* a-SiO2 (4.1 OH/nm²), reaction O-[C3H9Si]* + Hf(OtBu)4 → O-Hf(OtBu)3* + [C3H9Si]OtBu (Hf(OtBu)4 = tetrakis(tert-butoxo)hafnium) at a full inhibitor layer of (dimethylamino)trimethylsilane (bound by SiMe3(NMe2) + H* → SiC3H9* + C2H7N; 2.8 per nm²), at a gas pressure of 10 Pa, in a 1.45 nm² simulation cell: transition-state theory on HSE06-D3(BJ)//r²SCAN+rVV10 (remark: not checked against measurements; one patch of a glass that a learned potential made; the slab has a lower form; with estimated vibrations) log10 of the net rate per site in s⁻¹ at 150 °C, ignoring competing reactions -34.7, log10 of the net rate per site in s⁻¹ at 250 °C, ignoring competing reactions -29.7, log10 of the net rate per site in s⁻¹ at 350 °C, ignoring competing reactions -26.2